{"formula": "RaSr2MgSi2O8", "sg": "P-3m1", "xc": "r²SCAN", "ρ_calc [g/cm^3]": 5.41, "energy relative to competing phases [meV atom⁻¹]": -19, "cohesive energy [eV atom⁻¹]": 6.01}
{"formula": "MnSn4", "sg": "I4/mmm", "case": "spin polarization neglected", "xc": "r²SCAN+rVV10", "ρ_calc [g/cm^3]": 7.67, "cohesive energy [eV atom⁻¹]": 3.26, "total density of states (TDOS) at EF [per eV per atom]": 0.332}
{"formula": "HfZr2N", "sg": "Cmc21", "xc": "r²SCAN", "ρ_calc [g/cm^3]": 8.70, "energy relative to competing phases [meV atom⁻¹]": 16, "cohesive energy [eV atom⁻¹]": 6.68, "total density of states (TDOS) at EF [per eV per atom]": 0.60}
{"formula": "Tb2PbTe", "sg": "I41/amd", "xc": "HSE", "ρ_calc [g/cm^3]": 8.92, "energy relative to competing phases [meV atom⁻¹]": -22}
{"formula": "HgAl2S4", "sg": "Fd-3m", "measured": "density = 4.68 g/cm³ (spinel, metastable high-pressure phase, X-ray density)", "xc": "r²SCAN+rVV10", "ρ_calc [g/cm^3]": 4.68, "energy relative to competing phases [meV atom⁻¹]": -17, "cohesive energy [eV atom⁻¹]": 3.91}
{"formula": "Co2Si3", "sg": "P-4c2", "xc": "r²SCAN", "ρ_calc [g/cm^3]": 5.63, "energy relative to competing phases [meV atom⁻¹]": 264, "cohesive energy [eV atom⁻¹]": 4.86, "total density of states (TDOS) at EF [per eV per atom]": 0.50}
{"formula": "PtS2", "sg": "R-3m", "measured": "PtS2 (hexagonal, P-3m1): density = 7.66 g/cm³ (powder)", "xc": "r²SCAN+D4", "ρ_calc [g/cm^3]": 7.18, "energy relative to competing phases [meV atom⁻¹]": 7}
{"formula": "Ti4ZnN2", "sg": "P63/mmc", "xc": "r²SCAN", "ρ_calc [g/cm^3]": 5.30, "cohesive energy [eV atom⁻¹]": 5.51, "total density of states (TDOS) at EF [per eV per atom]": 0.867}
{"formula": "Li3ScMg4", "sg": "Im-3m", "xc": "r²SCAN", "ρ_calc [g/cm^3]": 1.54, "cohesive energy [eV atom⁻¹]": 1.91, "total density of states (TDOS) at EF [per eV per atom]": 0.741}
{"formula": "Zr10Pb3Sn3", "sg": "P-62m", "xc": "r²SCAN", "ρ_calc [g/cm^3]": 8.46, "cohesive energy [eV atom⁻¹]": 5.20, "total density of states (TDOS) at EF [per eV per atom]": 0.51}
{"formula": "BaB2Se6", "sg": "Cmce", "xc": "r²SCAN+rVV10", "ρ_calc [g/cm^3]": 4.71, "energy relative to competing phases [meV atom⁻¹]": 5, "cohesive energy [eV atom⁻¹]": 4.14}
{"formula": "Na2Mg2O3", "sg": "P21/c", "xc": "r²SCAN", "ρ_calc [g/cm^3]": 2.63, "energy relative to competing phases [meV atom⁻¹]": 45, "cohesive energy [eV atom⁻¹]": 4.25}
{"formula": "Y2Ir9B6", "sg": "R-3m", "xc": "r²SCAN", "ρ_calc [g/cm^3]": 13.96, "energy relative to competing phases [meV atom⁻¹]": 14, "cohesive energy [eV atom⁻¹]": 7.08, "total density of states (TDOS) at EF [per eV per atom]": 0.18}
{"formula": "6H-perovskite NaBa3Ru2O9", "xc": "r²SCAN", "ρ_calc [g/cm^3]": 6.01, "energy relative to competing phases [meV atom⁻¹]": -11, "cohesive energy [eV atom⁻¹]": 5.14, "total density of states (TDOS) at EF [per eV per atom]": 0.31}
{"formula": "V3O2Te4", "sg": "C2/m", "xc": "r²SCAN", "ρ_calc [g/cm^3]": 5.07, "energy relative to competing phases [meV atom⁻¹]": 173, "cohesive energy [eV atom⁻¹]": 4.30, "total density of states (TDOS) at EF [per eV per atom]": 0.42}
{"formula": "Sc3Zr2Sb3", "sg": "P63/mcm", "xc": "r²SCAN+rVV10", "ρ_calc [g/cm^3]": 6.26, "energy relative to competing phases [meV atom⁻¹]": -5, "cohesive energy [eV atom⁻¹]": 5.07, "total density of states (TDOS) at EF [per eV per atom]": 0.47}
{"formula": "ZnO", "sg": "P63mc", "measured": "ZnO (hexagonal, P63mc): cohesive energy = 724 kJ/mol (atomization energy at 0 K); ZnO (wurtzite, P63mc): density = 5.675 g/cm³ (298 K, X-ray)", "xc": "r²SCAN", "ρ_calc [g/cm^3]": 5.73, "energy relative to competing phases [meV atom⁻¹]": 7, "cohesive energy [eV atom⁻¹]": 3.79}
{"formula": "NbNiGe2", "sg": "P4/nmm", "xc": "r²SCAN", "ρ_calc [g/cm^3]": 8.31, "energy relative to competing phases [meV atom⁻¹]": 23, "cohesive energy [eV atom⁻¹]": 5.08, "total density of states (TDOS) at EF [per eV per atom]": 0.38}
{"formula": "Sc4AlN3", "sg": "P63/mmc", "xc": "r²SCAN", "ρ_calc [g/cm^3]": 3.76, "energy relative to competing phases [meV atom⁻¹]": 39, "cohesive energy [eV atom⁻¹]": 5.98, "total density of states (TDOS) at EF [per eV per atom]": 0.25}
{"formula": "AuSbF6", "sg": "R-3", "xc": "r²SCAN", "ρ_calc [g/cm^3]": 5.58, "energy relative to competing phases [meV atom⁻¹]": 61, "cohesive energy [eV atom⁻¹]": 3.36}
{"formula": "Al4Sb3As", "sg": "I-42m", "xc": "r²SCAN+rVV10", "ρ_calc [g/cm^3]": 4.15, "energy relative to competing phases [meV atom⁻¹]": 16, "cohesive energy [eV atom⁻¹]": 3.62}
{"formula": "Y2PdGe", "sg": "Amm2", "xc": "r²SCAN", "ρ_calc [g/cm^3]": 6.48, "energy relative to competing phases [meV atom⁻¹]": 17, "cohesive energy [eV atom⁻¹]": 5.02, "total density of states (TDOS) at EF [per eV per atom]": 0.40}
{"formula": "Sc6Al2N", "sg": "Fm-3m", "xc": "GGA-PBEsol", "ρ_calc [g/cm^3]": 3.31, "energy relative to competing phases [meV atom⁻¹]": 33, "total density of states (TDOS) at EF [per eV per atom]": 0.90}
{"formula": "Sr2CaTeO6", "sg": "P21/c", "xc": "r²SCAN", "ρ_calc [g/cm^3]": 5.23, "energy relative to competing phases [meV atom⁻¹]": -39, "cohesive energy [eV atom⁻¹]": 5.12}
{"formula": "NiGeS", "sg": "Pca21", "xc": "r²SCAN", "ρ_calc [g/cm^3]": 6.11, "energy relative to competing phases [meV atom⁻¹]": 11, "cohesive energy [eV atom⁻¹]": 4.24}
{"formula": "tetragonal AgGaS2", "measured": "density = 4.7 g/cm³ (chalcopyrite, 298 K)", "xc": "r²SCAN", "ρ_calc [g/cm^3]": 4.66, "energy relative to competing phases [meV atom⁻¹]": -71, "cohesive energy [eV atom⁻¹]": 3.54}
{"formula": "BiSnSbO6", "sg": "P312", "xc": "r²SCAN", "ρ_calc [g/cm^3]": 7.34, "cohesive energy [eV atom⁻¹]": 4.40}
{"formula": "anti-CdI2-type Ti2O", "sg": "P-3m1", "measured": "density = 5 g/cm³ (hexagonal, X-ray density)", "xc": "rev-vdW-DF2", "ρ_calc [g/cm^3]": 5.12, "energy relative to competing phases [meV atom⁻¹]": 27, "total density of states (TDOS) at EF [per eV per atom]": 0.34}
{"formula": "V2AlC MAX phase", "measured": "density = 4.8 g/cm³ (211 MAX phase)", "xc": "r²SCAN", "ρ_calc [g/cm^3]": 4.95, "energy relative to competing phases [meV atom⁻¹]": -41, "cohesive energy [eV atom⁻¹]": 5.72, "total density of states (TDOS) at EF [per eV per atom]": 0.59}
{"formula": "Ba3In2O5F2", "sg": "I4/mmm", "xc": "r²SCAN", "ρ_calc [g/cm^3]": 6.29, "energy relative to competing phases [meV atom⁻¹]": 10, "cohesive energy [eV atom⁻¹]": 5.03}
{"formula": "Yb4OF6", "sg": "P42/nmc", "xc": "r²SCAN", "ρ_calc [g/cm^3]": 8.31, "energy relative to competing phases [meV atom⁻¹]": 12, "cohesive energy [eV atom⁻¹]": 5.33, "total density of states (TDOS) at EF [per eV per atom]": 0.50}
{"formula": "Ti3Co2Ga3", "sg": "P-62m", "xc": "r²SCAN", "ρ_calc [g/cm^3]": 6.87, "energy relative to competing phases [meV atom⁻¹]": 42, "cohesive energy [eV atom⁻¹]": 4.48, "total density of states (TDOS) at EF [per eV per atom]": 0.44}